{"compound": "α-cristobalite SiO2(101) at a hydroxyl coverage of 4.9 nm⁻² (one OH per silanol Si)", "system": "reaction Y-O-H* + ZrCl4 → Y-O-ZrCl3* + HCl (next cycle's ligand exchange; following O-H* + YCp3 → O-Y(C5H5)2* + CpH and then O-Y(C5H5)2* + H2O → O-Y(C5H5)(OH)* + CpH and then O-Y(C5H5)(OH)* + H2O → O-Y(OH)2* + CpH; the grafted Y is bonded to three O and one OH of the surface), 1.63 nm² supercell", "method": "HSE06-D3(BJ)//r2SCAN+rVV10", "remark": "r2SCAN+rVV10 missed its lab check on barriers; a surface group had already gained or lost an atom, unlike in the equation; the starting fragment isn't quite the equation's", "barrier height ΔE‡ referenced to the adsorbed reactant state [eV]": 1.22, "energy of the activated complex with the isolated reactants taken as zero [eV]": -1.39, "reverse barrier height measured from the adsorbed product state [eV]": 0.02, "overall kinetic barrier (largest E_later − E_earlier over all pairs of states, counting desorption) [eV]": 1.84}
{"compound": "Si0.5Ge0.5(100) terminated by Si(OH)–Ge(H) dimers, on alternate sides of the row", "system": "etch step (*GeH)(*Si)2Si(OH) + HBr(g) → (*GeH)(*Si)SiBr(OH) + *SiH (HBr breaking the Si-Si back bond), Si site with starting neighbours O 1.66 Å, Si 2.35 Å, Si 2.37 Å, Ge 2.47 Å, cell area 1.22 nm²", "method": "rev-vdW-DF2//r2SCAN+rVV10", "remark": "r2SCAN+rVV10 missed its lab check on barriers; a lower path may exist; one random arrangement of the alloy; other bonds change too", "intrinsic barrier from the adsorbed state [eV]": 1.28, "relative energy of the transition state, with the separated reactants as zero [eV]": 0.85, "reverse activation energy [eV]": 1.36}